Compound, Symmetry, System, Functional, Remark, Result, lab value
rock-salt VC, Fm-3m, -, SCAN, -, density of states within about 0.2 eV of the Fermi energy 0.535 states/eV per atom; mean Fermi velocity ⟨v_F⟩ 4.915 10⁵ m/s, -
MgZnO2, Pm, -1.5% biaxial strain in the (001) plane, rigid-ion Morse (force field), -, cell volume per atom 12 Å3/atom, -
LaHo3N4, Pm-3m, -, PBEsol, -, formation energy per atom -1.5 eV atom⁻¹, -
TiTaW2Mo4, P4/mmm, -, LDA, -, bulk modulus B_0 278 GPa, -
LaFeO3, Imma, at 3 GPa, LDA, doubtful: it includes the strain energy of another functional's geometry, enthalpy difference with respect to the R-3c structure 0.100 meV/atom, -
In6N5P, P3m1, (0001)-plane biaxial strain: +1.6%, PET-OMAD-S (machine-learned potential), -, strain energy 5.261 meV/atom; avg. in-plane stress (+ = tension) 3.044 GPa, -
InAlS3, R-3, -, HSE06@PBE, -, theoretical direct band gap 2.611 eV, -
RhSb3, Im-3, -, PBE, -, G_H 52.16 GPa; VRH-averaged elastic modulus E 130.8 GPa; C11 173.1 GPa; C12 46.59 GPa; C44 45.84 GPa; ν (Hill average) 0.254, -
AlN, Fm-3m, -1.6% biaxial strain in the (111) plane, GW (G₀W₀@PBE), -, theoretical band gap 6.3 eV, "unstrained AlN (phase not stated): band gap = 6.2 eV (extrapolated to 0 K, Varshni fit)"
Zn3SeTe2, C222, -, LDA, doubtful: it includes the strain energy of another functional's geometry, formation energy per atom -0.3 eV atom⁻¹, -
ScInP2, P4/mmm, -, SevenNet-l3i5 (machine-learned potential), -, formation energy per atom -0.7 eV atom⁻¹, -
MgZrS3, P1, -, MACE-MPA-0 (machine-learned potential), -, bulk modulus B_0 19 GPa, -